DFT results

formula	system	functional	remark	result
amorphous SiO2 with 4.1 OH per nm²	reaction O-H* + O-Ga(OH)2* → (O)2Ga(OH)* + H2O (condensation; following O-H* + GaMe3 → O-GaMe2* + CH4 and then O-GaMe2* + H2O → O-GaMe(OH)* + CH4 and then O-GaMe(OH)* + H2O → O-Ga(OH)2* + CH4; the grafted Ga is bonded to one O and one OH of the surface), 1.45 nm² cell	HSE06-D3(BJ)//r2SCAN+rVV10	not checked against measurements; one patch of a glass that a learned potential made	reaction energy ΔE with the products at infinite separation 0.70 eV; ΔE_rxn to the adsorbed products, prior to product desorption -0.35 eV; E_des of the gas-phase product 1.06 eV
CH₃OH* → CH₂OH* + H* on Ir(211) at a MeCp precoverage of 1.6 nm⁻²	simulation cell of 1.82 nm² in the surface plane	rev-vdW-DF2	not checked against measurements	surface reaction energy ΔE, each adsorbate in its own cell -0.67 eV
otherwise H-covered 3C-SiC(001)-2×1	reaction C2H5* → H* + C2H4(g) (β-hydride elimination; the group's β H atom goes to the Si atom that bore the alkyl) at the two atoms of one dimer (Si-C2H5 and Si-H), 1.52 nm² slab cell	RPBE//r2SCAN+rVV10	not checked against measurements; other bonds change too	reaction energy ΔEr to the isolated products 2.33 eV; reaction energy with products still adsorbed 2.44 eV; desorption energy of the gas-phase product -0.12 eV
surface reaction Al(C₂H₅)₃F_ads → Al(C₂H₅)₂F_ads + C₂H₅_ads at the Al/Ru-terminated (110) surface of RuAl	-	r2SCAN+rVV10//rev-vdW-DF2	this method puts whole depositions too far uphill; a bond is so stretched that an adsorbate may be little more than its pieces; the slab's lower magnetic state isn't used	surface reaction energy ΔE, each adsorbate in its own cell -0.66 eV
step in which adsorbed CHC(O)CHC(O)O and adsorbed O react to give adsorbed CC(O)CHC(O)O and adsorbed OH on Pt(111)	-	rev-vdW-DF2	not checked against measurements	surface reaction energy ΔE, each adsorbate in its own cell 0.09 eV
elementary step OH* → H* + O* on the (110) surface of RhAl terminated by both Al and Rh, pre-covered with 8.9 O per nm²	simulation cell of 1.01 nm² in the surface plane	RPBE//rev-vdW-DF2	not checked against measurements; the surface itself rearranges; the layer rearranges into a higher form than its reference, and a lower one may exist; may include a further rebuilding of the surface	surface reaction energy ΔE, each adsorbate in its own cell 0.75 eV
C₂H₄* → 2 CH₂* on Co/Si-terminated CoSi₂(110)	-	r2SCAN+rVV10//rev-vdW-DF2	not checked against measurements	surface reaction energy ΔE, each adsorbate in its own cell -0.33 eV
(001)-oriented silicon with an otherwise bare 2×1 surface and rebonded SB step edges	reaction CH3* + H* → CH4(g) (recombinative desorption) at the two atoms of the upper terrace's last dimer (Si-CH3 and Si-H), 4.73 nm² slab cell	r2SCAN+rVV10	not checked against measurements; other bonds change too; the steps were kept buckled, though a level form with spins is lower in some methods	reaction energy ΔEr to the isolated products 1.76 eV; desorption energy of the gas-phase product 0.07 eV
the reaction SiH3Cl* → SiH2Cl* + H* on Si-terminated tetragonal WSi2(112) precovered with 8.0 Cl per nm²	1.24 nm² cell	r2SCAN+rVV10//rev-vdW-DF2	not checked against measurements; the surface itself rearranges; the layer rearranges into a lower form than its reference; the layer rearranges into a higher form than its reference, and a lower one may exist; the layer has a lower arrangement that the search missed; may include a further rebuilding of the surface	surface reaction energy ΔE, each adsorbate in its own cell 0.07 eV
*HCHO → *CH₂ + *O on Ni₂Al₃(101̄1) (Al-terminated)	-	rev-vdW-DF2	not checked against measurements	surface reaction energy ΔE, each adsorbate in its own cell -1.68 eV
surface reaction Cu(cyclo[CCHCHCHCH])_ads → Cu_ads + cyclo[CCHCHCHCH]_ads on Cu(111)	-	RPBE//rev-vdW-DF2	this method puts whole depositions too far uphill; an adsorbate's ring lies on the surface, and has nearly left its metal	surface reaction energy ΔE, each adsorbate in its own cell 0.53 eV
dissociation of adsorbed CHCHCHCCHCH into adsorbed CHCHCCHCHC and H on Rh(100)	-	r2SCAN+rVV10//rev-vdW-DF2	not checked against measurements	surface reaction energy ΔE, each adsorbate in its own cell -0.21 eV
Si₂H₆(ads) → 2 SiH₃(ads) on TaSi₂(101̄2) (Si-terminated) with a preadsorbed Br coverage of 7.9 nm⁻²	simulation cell of 1.53 nm² in the surface plane	rev-vdW-DF2	not checked against measurements; the surface itself rearranges; it may split as it lands; an adsorbed state may be short-lived; the layer has a lower arrangement that the search missed; may include a further rebuilding of the surface	surface reaction energy ΔE, each adsorbate in its own cell 1.38 eV
CH₃NH* → CH₂NH* + H* step on Al-terminated D0₂₃-ZrAl₃(110)	-	rev-vdW-DF2	not checked against measurements	surface reaction energy ΔE, each adsorbate in its own cell 0.93 eV
reaction AlH(Cp)* → Al(Cp)* + H* on Al/Cu-terminated η2-CuAl(001) (axes b < c < a)	-	r2SCAN+rVV10//rev-vdW-DF2	this method puts whole depositions too far uphill	surface reaction energy ΔE, each adsorbate in its own cell 0.52 eV
organosilicate glass (SiCOH) with CH3/Si = 1/3 (Si₃₀C₁₀O₅₅H₃₀ model)	reaction Si-O + H2S → Si-SH + H-O of one molecule with one Si-O bond, for one 1.63 Å Si–O bond chosen for its low-energy transition state, attacked Si coordinated by 4 O, leaving O by 2 Si, Si–O–Si angle 126°	rev-vdW-DF2 on r2SCAN+rVV10 geometries	the same calculation in r2SCAN+rVV10 missed its lab check on reaction energies; the glass is a bond-switching model	reaction energy ΔE referenced to the isolated molecule and the bare glass, negative if favorable 0.60 eV
reaction NiCp(NO)* → Ni(NO)* + (Cp)* on Al-terminated NiAl(100)	-	rev-vdW-DF2	this method puts whole depositions too far uphill; an adsorbate's ring lies on the surface, and has nearly left its metal	surface reaction energy ΔE, each adsorbate in its own cell -0.33 eV
reaction Rh(CH2CHCH2)* → Rh* + CH2CHCH2* on Si-terminated MnP-type RhSi(011) (axes b < a < c) precovered with 15.2 Si per nm²	simulation cell of 1.58 nm² in the surface plane	r2SCAN+rVV10//rev-vdW-DF2	this method puts whole depositions too far uphill	surface reaction energy ΔE, each adsorbate in its own cell -0.09 eV
x = 1.5 composition of a-SiOₓ modeled by Si₄₄O₆₆	reaction Si-O + HCl → Si-Cl + H-O of one molecule with one Si-O bond, one bond picked for low TS energy, r = 1.66 Å, attacked Si coordination: 2 O + 2 Si, leaving O coordination: 2 Si, angle at leaving atom: 145°	r2SCAN on r2SCAN+rVV10 geometries	the same calculation in r2SCAN+rVV10 missed its lab check on reaction energies; the glass is a bond-switching model	reaction energy ΔE referenced to the isolated molecule and the bare glass, negative if favorable 0.19 eV
SiHOCH(CH₃)₂(ads) → SiOCH(CH₃)₂(ads) + H(ads) on C54-TiSi₂(131) (Si/Ti termination, a < b < c)	-	rev-vdW-DF2	not checked against measurements	surface reaction energy ΔE, each adsorbate in its own cell -0.02 eV
*CH₂CHCCH → *CH₂CHCC + *H on the Si/Ti-terminated Ti₅Si₃(0001) facet	-	RPBE//rev-vdW-DF2	not checked against measurements; the program warned about an electronic state	surface reaction energy ΔE, each adsorbate in its own cell -0.29 eV
amorphous GeSe	reaction Ge-Ge + HCl → Ge-Cl + H-Ge of one molecule with one Ge-Ge bond, at one 2.47 Å bond picked as typical, with the attacked Ge bonded to 2 Se and 2 Ge, and the leaving Ge to 2 Se and 2 Ge at angles of 91°, 102° and 151° to the bond	r2SCAN+rVV10	this method missed its lab check on reaction energies; a learned potential made the glass	reaction energy ΔE referenced to the isolated molecule and the bare glass, negative if favorable 1.34 eV
otherwise H-covered Ge(001)-2×1	reaction H* + Cl* → HCl(g) (recombinative desorption) at neighbouring atoms of two dimers in one row (Ge-H and Sn-Cl), 2.56 nm² cell	HSE06-D3(BJ)//r2SCAN+rVV10	not checked against measurements	reaction energy ΔEr to the isolated products 2.13 eV
Ge(100)-(2×1), with one H on each dimer atom	etch step (*Ge)2(*GeH)GeH + F2(g) → (*Ge)2(*GeH)GeF + HF(g) (F2 replacing H), 1.28 nm² cell	HSE06-D3(BJ)//r2SCAN+rVV10	not checked against measurements; the molecule's second half may instead land elsewhere or escape	reaction energy before product desorption (relative to isolated reactants) -6.19 eV; desorption energy E_des of the volatile product 0.16 eV
amorphous AlN	reaction Al-N + H2S → Al-SH + H-N of one molecule with one Al-N bond, at one 1.84 Å bond picked for a low transition state, with the attacked Al bonded to 4 N, and the leaving N to 4 Al at angles of 87°, 119° and 125° to the bond	r2SCAN on r2SCAN+rVV10 geometries	the same calculation in r2SCAN+rVV10 missed its lab check on reaction energies; a learned potential made the glass; other bonds change too; the search is unsure in glasses with a metal; the attacked bond doesn't fully break	reaction energy ΔE referenced to the isolated molecule and the bare glass, negative if favorable 1.00 eV
the reaction SiH2I2* → SiHI2* + H* on Si-terminated PtSi(011) (axes b < a < c) precovered with 15.8 Si per nm²	1.58 nm² cell	optB88-vdW//rev-vdW-DF2	not checked against measurements; the surface itself rearranges; the layer rearranges into a lower form than its reference; an adsorbed state may be short-lived; the search may have missed a lower arrangement of the layer	surface reaction energy ΔE, each adsorbate in its own cell -1.44 eV
splitting of surface-bound CCHCHCHC into surface-bound CCHCHCC and H on the Al/Ir-terminated (110) face of IrAl already carrying 15.6 adsorbed aluminum atoms per square nanometer	simulation cell of 1.02 nm² in the surface plane	r2SCAN+rVV10//rev-vdW-DF2	not checked against measurements; the surface itself rearranges	surface reaction energy ΔE, each adsorbate in its own cell 0.72 eV
*SiFI → *SiI + *F on Mo₅Si₃(110) (Si-terminated)	-	optB88-vdW//rev-vdW-DF2	not checked against measurements	surface reaction energy ΔE, each adsorbate in its own cell 0.35 eV
reaction Ni(tmeda)Cl2* + H* → Ni(tmeda)Cl* + HCl* on Ni/Si-terminated NiSi(010) (axes b < a < c)	tmeda: tetramethylethylenediamine	r2SCAN+rVV10//rev-vdW-DF2	this method puts whole depositions too far uphill	surface reaction energy ΔE, each adsorbate in its own cell 1.01 eV
β-phase Si₃N₄(0001) at coverages of 6.0 NH₂ nm⁻² and 6.0 NH nm⁻²	reaction N-Si(NCO)3* + NH3 → N-Si(NCO)2(NH2)* + HNCO (co-reactant's ligand exchange; following N-H* + Si(NCO)4 → N-Si(NCO)3* + HNCO; the grafted Si is bonded to one NH of the surface), periodic cell with a 1.50 nm² cross section	rev-vdW-DF2//r2SCAN+rVV10	not checked against measurements; other bonds change too	energy of the separated products relative to the separated reactants 0.35 eV
amorphous phase of ZnSnO₃	reaction Sn-O + HF → Sn-F + H-O of one molecule with one Sn-O bond, 3 typical bonds, averaged	r2SCAN+rVV10	this method missed its lab check on reaction energies; a learned potential made the glass; the search is unsure in glasses with a metal; many such bonds gave no path; at some sites the attacked bond doesn't fully break; at some sites it includes a lasting rearrangement of the glass	reaction energy ΔE referenced to the isolated molecule and the bare glass, negative if favorable -0.44 eV
otherwise clean pseudomorphic Si₀.₅Ge₀.₅(001)-2×1 on Si (−2.0% in-plane strain)	reaction SiH2CH3* → SiH2* + CH3* (decomposition of an adsorbed fragment; the group's CH3 moves to a surface Si atom that is two bonds from its site, and its Si atom bonds to a surface Ge atom that is two bonds from its site) at the two atoms of one dimer (Si-SiH2CH3 and Si-H), 2.36 nm² slab cell	HSE06-D3(BJ)//r2SCAN+rVV10	not checked against measurements; a state with two lone dangling bonds may have a lower, spin-polarized form; one random arrangement of the alloy; the reference surface relaxed to a lower form	ΔrE 0.02 eV